Computed values

## amorphous InGaZnO₄ quenched at 270 K/ps, O atom (bonded to 1 In, 1 Ga and 1 Zn; 3.78 Å from the defect) at interstitial H (charge -1; as a hydroxyl; nearest metals Zn at 2.1 Å, Ga at 2.3 Å, Ga at 2.5 Å, In at 2.9 Å and In at 3.2 Å)
r²SCAN results
remark: not checked against measurements; a learned potential made the glass; metals trap two of the electrons, and in HSE06 such forms are almost never as stable as charge +1; includes a lasting rearrangement of the glass; without the cell's charged background, about 0.2 eV higher per unit of positive charge; with the core hole its sign may differ
initial-state O 1s binding-energy shift (relative to its element's mean in the defect-free film): 0.03 eV
initial-state O 1s binding-energy shift (relative to the same atom without the defect): -0.22 eV

## amorphous phase of In-Ga-Zn-O with 2:1:1 cation stoichiometry, O atom (bonded to 2 In and 1 Ga; 3.56 Å from the defect) at interstitial H (charge +1; as a hydroxyl; nearest metals In at 2.6 Å, In at 2.8 Å, In at 2.8 Å, In at 3.0 Å and Ga at 3.1 Å)
r²SCAN results
remark: not checked against measurements; a learned potential made the glass; without the cell's charged background, about 0.2 eV higher per unit of positive charge; with the core hole its sign may differ
initial-state O 1s binding-energy shift (relative to its element's mean in the defect-free film): -0.14 eV
initial-state O 1s binding-energy shift (relative to the same atom without the defect): 0.11 eV

## amorphous In-Zn oxide (In:Zn = 5:1), O atom (bonded to 4 In; 3.89 Å from the defect) at interstitial H (charge -1; as a hydroxyl; nearest metals In at 2.7 Å, In at 2.8 Å, In at 2.8 Å, In at 2.8 Å and In at 2.9 Å)
r²SCAN results
remark: not checked against measurements; a learned potential made the glass; metals trap two of the electrons, and in HSE06 such forms are almost never as stable as charge +1; includes a lasting rearrangement of the glass; without the cell's charged background, about 0.2 eV higher per unit of positive charge; with the core hole its sign may differ
initial-state O 1s binding-energy shift (relative to its element's mean in the defect-free film): -0.13 eV
initial-state O 1s binding-energy shift (relative to the same atom without the defect): -0.01 eV

## amorphous phase of In-Ga-Zn-O with 5:1:6 cation stoichiometry, O atom (bonded to 1 In and 3 Zn; 2.89 Å from the defect) at an O vacancy (charge +2; the missing O was bonded to 1 In, 1 Ga and 2 Zn; nearest metals In at 2.2 Å, Zn at 2.6 Å, Zn at 2.8 Å, Ga at 2.9 Å and Zn at 3.0 Å)
r²SCAN results
remark: not checked against measurements; a learned potential made the glass; the structure isn't a minimum in HSE06; without the cell's charged background, about 0.2 eV higher per unit of positive charge; with the core hole its sign may differ
initial-state O 1s binding-energy shift (relative to its element's mean in the defect-free film): 0.40 eV
initial-state O 1s binding-energy shift (relative to the same atom without the defect): 0.41 eV

## amorphous In₂O₃, O atom (bonded to 4 In; 2.60 Å from the defect) at interstitial H (charge -1; as H on metal; nearest metals In at 1.9 Å, In at 2.0 Å, In at 2.8 Å, In at 2.8 Å and In at 3.3 Å)
r²SCAN results
remark: not checked against measurements; a learned potential made the glass; usually not the lowest form at this charge; without the cell's charged background, about 0.2 eV higher per unit of positive charge; with the core hole its sign may differ
initial-state O 1s binding-energy shift (relative to its element's mean in the defect-free film): -0.13 eV
initial-state O 1s binding-energy shift (relative to the same atom without the defect): -0.14 eV

## amorphous Ga₂O₃, O atom (bonded to 3 Ga; 3.72 Å from the defect) at interstitial H (charge +1; as a hydroxyl; nearest metals Ga at 2.5 Å, Ga at 2.7 Å, Ga at 2.8 Å, Ga at 2.8 Å and Ga at 2.8 Å)
r²SCAN results
remark: not checked against measurements; a learned potential made the glass; without the cell's charged background, about 0.2 eV higher per unit of positive charge; with the core hole its sign may differ
initial-state O 1s binding-energy shift (relative to its element's mean in the defect-free film): -0.61 eV
initial-state O 1s binding-energy shift (relative to the same atom without the defect): 0.04 eV

## amorphous indium-zinc oxide (1:1 In:Zn), O atom (bonded to 2 In and 2 Zn; 2.68 Å from the defect) at an O vacancy (charge +2; the missing O was bonded to 1 In and 3 Zn; nearest metals Zn at 2.3 Å, Zn at 2.3 Å, Zn at 2.5 Å, In at 2.5 Å and Zn at 3.0 Å)
r²SCAN results
remark: not checked against measurements; a learned potential made the glass; without the cell's charged background, about 0.2 eV higher per unit of positive charge; with the core hole its sign may differ
initial-state O 1s binding-energy shift (relative to its element's mean in the defect-free film): 0.80 eV
initial-state O 1s binding-energy shift (relative to the same atom without the defect): 0.85 eV

## amorphous phase of In-Ga-Zn-O with 3:2:1 cation stoichiometry, O atom (bonded to 1 In, 1 Ga and 1 Zn; to 2 Ga and 1 Zn without the defect; 1.47 Å from the defect) at interstitial H (charge -1; as a hydroxyl; nearest metals Ga at 2.3 Å, Zn at 2.5 Å, Ga at 2.6 Å, In at 2.8 Å and In at 2.8 Å)
r²SCAN results
remark: not checked against measurements; a learned potential made the glass; metals trap two of the electrons, and in HSE06 such forms are almost never as stable as charge +1; includes a lasting rearrangement of the glass; without the cell's charged background, about 0.2 eV higher per unit of positive charge; with the core hole its sign may differ
initial-state O 1s binding-energy shift (relative to its element's mean in the defect-free film): 0.13 eV
initial-state O 1s binding-energy shift (relative to the same atom without the defect): -0.19 eV

## amorphous In-Ga-Zn oxide (In:Ga:Zn = 2:1:2), O atom (bonded to 2 In, 1 Ga and 1 Zn; 3.31 Å from the defect) at an O vacancy (charge 0; the missing O was bonded to 1 In and 2 Ga; nearest metals Ga at 1.6 Å, Ga at 1.6 Å, In at 2.7 Å, Ga at 3.2 Å and Zn at 3.3 Å)
r²SCAN results
remark: not checked against measurements; a learned potential made the glass; with the core hole its sign may differ
initial-state O 1s binding-energy shift (relative to its element's mean in the defect-free film): 0.23 eV
initial-state O 1s binding-energy shift (relative to the same atom without the defect): -0.17 eV

## amorphous Ga-Zn oxide (Ga:Zn = 5:1), O atom (bonded to 3 Ga; 3.26 Å from the defect) at an O vacancy holding two H (charge 0; as two H on metals; the missing O was bonded to 2 Ga and 2 Zn; nearest metals Zn at 1.8 Å, Ga at 2.0 Å, Ga at 2.1 Å, Zn at 2.3 Å and Ga at 3.3 Å)
r²SCAN results
remark: not checked against measurements; a learned potential made the glass; with the core hole its sign may differ
initial-state O 1s binding-energy shift (relative to its element's mean in the defect-free film): -0.34 eV
initial-state O 1s binding-energy shift (relative to the same atom without the defect): 0.13 eV

## amorphous In-Ga-Zn oxide (In:Ga:Zn = 3:1:2), O atom (bonded to 3 In; 2.10 Å from the defect) at an O vacancy (charge +2; the missing O was bonded to 3 In and 1 Zn; nearest metals In at 2.4 Å, In at 2.4 Å, In at 2.4 Å, Zn at 2.9 Å and In at 3.2 Å)
r²SCAN results
remark: not checked against measurements; a learned potential made the glass; without the cell's charged background, about 0.2 eV higher per unit of positive charge; with the core hole its sign may differ
initial-state O 1s binding-energy shift (relative to its element's mean in the defect-free film): -0.09 eV
initial-state O 1s binding-energy shift (relative to the same atom without the defect): 0.17 eV

## amorphous In-Ga-Zn oxide (In:Ga:Zn = 1:1:4), O atom (bonded to 1 Ga and 3 Zn; 2.92 Å from the defect) at an O vacancy holding two H (charge 0; as two H on metals; the missing O was bonded to 2 Ga and 1 Zn; nearest metals Zn at 1.9 Å, Ga at 1.9 Å, Ga at 2.1 Å, Ga at 3.0 Å and Ga at 3.1 Å)
r²SCAN results
remark: not checked against measurements; a learned potential made the glass; includes a lasting rearrangement of the glass; with the core hole its sign may differ
initial-state O 1s binding-energy shift (relative to its element's mean in the defect-free film): -0.11 eV
initial-state O 1s binding-energy shift (relative to the same atom without the defect): -0.02 eV

## amorphous indium-zinc oxide (1:3 In:Zn), O atom (bonded to 1 In and 3 Zn; 3.05 Å from the defect) at an O vacancy holding two H (charge +2; as one H on metal and a hydroxyl; the missing O was bonded to 1 In and 3 Zn; nearest metals Zn at 2.0 Å, Zn at 2.3 Å, Zn at 2.4 Å, In at 2.4 Å and Zn at 3.2 Å)
r²SCAN results
remark: not checked against measurements; a learned potential made the glass; without the cell's charged background, about 0.2 eV higher per unit of positive charge; with the core hole its sign may differ
initial-state O 1s binding-energy shift (relative to its element's mean in the defect-free film): 0.44 eV
initial-state O 1s binding-energy shift (relative to the same atom without the defect): 0.23 eV

## amorphous indium-gallium oxide (1:1 In:Ga), O atom (bonded to 2 In and 1 Ga; 3.69 Å from the defect) at an O vacancy (charge +2; the missing O was bonded to 1 In and 2 Ga; nearest metals Ga at 2.3 Å, Ga at 2.3 Å, Ga at 2.6 Å, Ga at 2.8 Å and In at 3.1 Å)
r²SCAN results
remark: not checked against measurements; a learned potential made the glass; without the cell's charged background, about 0.2 eV higher per unit of positive charge; with the core hole its sign may differ
initial-state O 1s binding-energy shift (relative to its element's mean in the defect-free film): 0.22 eV
initial-state O 1s binding-energy shift (relative to the same atom without the defect): 0.27 eV

## amorphous phase of In-Ga-Zn-O with 2:2:1 cation stoichiometry, O atom (bonded to 2 In and 1 Ga; 3.63 Å from the defect) at interstitial H (charge +1; as a hydroxyl; nearest metals Ga at 2.3 Å, Zn at 2.5 Å, Zn at 2.9 Å, In at 3.0 Å and In at 3.1 Å)
r²SCAN results
remark: not checked against measurements; a learned potential made the glass; without the cell's charged background, about 0.2 eV higher per unit of positive charge; with the core hole its sign may differ
initial-state O 1s binding-energy shift (relative to its element's mean in the defect-free film): 0.04 eV
initial-state O 1s binding-energy shift (relative to the same atom without the defect): 0.00 eV

## amorphous phase of In-Ga-Zn-O with 1:3:2 cation stoichiometry, O atom (bonded to 1 In, 1 Ga and 1 Zn; 3.19 Å from the defect) at an O vacancy holding one H (charge +1; as H on metal; the missing O was bonded to 2 In, 1 Ga and 1 Zn; nearest metals In at 2.1 Å, In at 2.2 Å, Ga at 2.2 Å, Zn at 2.6 Å and Zn at 3.6 Å)
r²SCAN results
remark: not checked against measurements; a learned potential made the glass; without the cell's charged background, about 0.2 eV higher per unit of positive charge; with the core hole its sign may differ
initial-state O 1s binding-energy shift (relative to its element's mean in the defect-free film): -0.17 eV
initial-state O 1s binding-energy shift (relative to the same atom without the defect): 0.09 eV

## amorphous indium-gallium oxide (1:5 In:Ga), O atom (bonded to 1 In and 2 Ga; 2.55 Å from the defect) at an O vacancy holding two H (charge +2; as one H on metal and a hydroxyl; the missing O was bonded to 1 In and 3 Ga; nearest metals Ga at 1.9 Å, Ga at 2.2 Å, Ga at 2.3 Å, In at 2.5 Å and Ga at 3.6 Å)
r²SCAN results
remark: not checked against measurements; a learned potential made the glass; without the cell's charged background, about 0.2 eV higher per unit of positive charge; with the core hole its sign may differ
initial-state O 1s binding-energy shift (relative to its element's mean in the defect-free film): 0.14 eV
initial-state O 1s binding-energy shift (relative to the same atom without the defect): 0.17 eV

## amorphous indium-zinc oxide (1:2 In:Zn), O atom (bonded to 5 Zn; 3.59 Å from the defect) at interstitial H (charge +1; as a hydroxyl; nearest metals Zn at 2.4 Å, Zn at 2.6 Å, Zn at 2.6 Å, Zn at 2.6 Å and Zn at 2.7 Å)
r²SCAN results
remark: not checked against measurements; a learned potential made the glass; the structure isn't a minimum in HSE06; without the cell's charged background, about 0.2 eV higher per unit of positive charge; with the core hole its sign may differ
initial-state O 1s binding-energy shift (relative to its element's mean in the defect-free film): -0.15 eV
initial-state O 1s binding-energy shift (relative to the same atom without the defect): -0.05 eV

## amorphous phase of In-Ga-Zn-O with 1:1:2 cation stoichiometry, O atom (bonded to 2 Ga and 2 Zn; to 2 Ga and 1 Zn without the defect; 3.24 Å from the defect) at an O vacancy (charge 0; the missing O was bonded to 1 In and 2 Ga; nearest metals Ga at 1.5 Å, Ga at 1.6 Å, In at 2.3 Å, Zn at 3.1 Å and Ga at 3.4 Å)
r²SCAN results
remark: not checked against measurements; a learned potential made the glass; with the core hole its sign may differ
initial-state O 1s binding-energy shift (relative to its element's mean in the defect-free film): 0.20 eV
initial-state O 1s binding-energy shift (relative to the same atom without the defect): 0.23 eV